Simulation summary

With r2SCAN+rVV10, we obtain for Rb2PtAl2S5 (No. 44) an E_form of -1.25 eV atom⁻¹. With DFT (r2SCAN), we obtain for NaIr2P2 (No. 152) an E_form of -0.66 eV atom⁻¹. With hybrid DFT (HSE06), we obtain for RbSrBi (No. 129) an E_form of -0.79 eV atom⁻¹. Calculations on Sm6O8(O2) (No. 12) with DFT (r2SCAN) yield an E_form of -3.47 eV atom⁻¹. Calculations on TiMn2Si6 (C222) (no spin) with DFT (r2SCAN) yield an E_form of -0.24 eV atom⁻¹. With DFT (r2SCAN), we obtain for Ca2RuRhIn2 (P21/m) (no spin) an E_form of -0.37 eV atom⁻¹. Calculations on LiBiS2 (No. 10) with DFT (PBE) yield an E_form of -0.73 eV atom⁻¹. Calculations on RbFeO2 (rubidium ferrite) (No. 194) with DFT (r2SCAN) yield an E_form of -1.77 eV atom⁻¹. Calculations on MnBr2 (manganese bromide) (No. 164) with r2SCAN+U yield an E_form of -1.27 eV atom⁻¹. In experiments on MnBr2 (P-3m1), the formation enthalpy is -384.9 kJ/mol (hexagonal, 298 K). With DFT (r2SCAN), we obtain for W2NiBe2Si (C2/m) an E_form of -0.43 eV atom⁻¹. With HSEsol, we obtain for RbMgAs (No. 129) an E_form of -0.77 eV atom⁻¹. Calculations on BaPtSn3 (I4mm) with DFT (PBE) yield an E_form of -0.68 eV atom⁻¹. Calculations on NiFe2NbO6 (R3) with DFT (r2SCAN) yield an E_form of -1.93 eV atom⁻¹. With DFT (PBE), we obtain for Pb2SnF6 (No. 44) an E_form of -2.31 eV atom⁻¹. Calculations on Pb2P2Se6 (lead hexaselenohypodiphosphate) (No. 14) with r2SCAN+rVV10 yield an E_form of -0.41 eV atom⁻¹. Calculations on CaB2S4 (No. 82) with r2SCAN+rVV10 yield an E_form of -1.01 eV atom⁻¹. With r2SCAN+rVV10, we obtain for NiTeS (No. 4) an E_form of -0.24 eV atom⁻¹. Calculations on RbNaPtAs2 (No. 67) with DFT (r2SCAN) yield an E_form of -0.54 eV atom⁻¹. With DFT (PBE), we obtain for BaMgIr2Si (No. 129) an E_form of -0.56 eV atom⁻¹. With DFT (r2SCAN), we obtain for TlAl3Te6 (No. 6) an E_form of -0.35 eV atom⁻¹. With hybrid DFT (HSE06), we obtain for cubic perovskite rubidium cadmium fluoride an E_form of -2.56 eV atom⁻¹. Calculations on MnRuBr6 (No. 149) with r2SCAN+U+rVV10 yield an E_form of -0.69 eV atom⁻¹. With rev-vdW-DF2, we obtain for WTeSe (No. 160) an E_form of -0.27 eV atom⁻¹. With hybrid DFT (HSE06), we obtain for SrHo2O4 (Pnma) an E_form of -3.47 eV atom⁻¹.